DFT results

Calculations on a free-standing (001) slab of polar orthorhombic (Pca21) Hf₀.₅Zr₀.₅O₂ with 6 cation layers (polarization along c, Hf and Zr on alternating planes, (1×2) surface cell of 53 Å² with 1 extra F⁻ on the positive side and 1 F on O sites on the negative side) with one-shot HSE06 on r2SCAN+rVV10 orbitals and geometries (remark: not checked against measurements; includes the effect of the field from its faces' net charge; rough, as the bare film leaves this phase) yield an energy change from the bare film (per pair of charges put on the faces, taking up HF and giving off H2O, negative if favorable) of -0.063 eV.
With PBEsol on r2SCAN+rVV10 geometries, we obtain for a T-phase (P42/nmc) ZrO₂ (112) film with 8 layers of metal ions and vacuum on both sides (indexing cell 3.6 Å × 3.6 Å × 5.2 Å, HCl uptake of 3 per 37 Å² per side) (remark: not checked against measurements; the bare film is only metastable; it may have no barrier to the lower form; only metastable) an energy change from the bare film (per HCl taken up, negative if favorable) of -1.538 eV.